First-principles data

compound; symmetry; system; functional; remark; defect formation energy E^f for a mid-gap Fermi level [eV]
m-hafnium oxide; -; Ti(i), in the growth regime where the defect forms most readily; r2SCAN with HSE06 band edges; -; 0.61
Al17 N3 O21; No. 1; N(O), 1a site at x = 0.15, y = 0.9, z = 0.17, growth conditions giving the lowest defect formation energy; r2SCAN with HSE06 band edges; further charges may be stable; 0.85